Calculated properties

When H4V2Zr (I41/a, No. 88) ((110)-plane biaxial strain: +3.6%, cell clamped out of plane) is calculated with MACE-MPA-0 (machine-learned potential), the E_strained − E_unstrained is 24.41 meV per atom and the average in-plane normal stress (+ tensile, − compressive) is 11.90 GPa.
When Ba2O6TiZr (P4/mmm, No. 123) (strained +2.4% in shear between [100] and [001]) is calculated with PET-OMat-S (machine-learned potential), the E_strained − E_unstrained is 2.480 meV per atom and the shearing stress (τ) is 2.339 GPa.
We ran PET-OMat-S (machine-learned potential) on WAs2 (C2/m) (-2.4% biaxial strain in the (010) plane, other dimensions held) and found that its E_strained − E_unstrained is 23.55 meV per atom and its average in-plane normal stress (+ tensile, − compressive) is -9.722 GPa.
We ran rev-vdW-DF2 on NbSe5Te3W3 (Cm, No. 8) (under biaxial strain of +1% in the (100) plane) and found that its E_strained − E_unstrained is 2.554 meV per atom and its average in-plane normal stress (+ tensile, − compressive) is 1.720 GPa.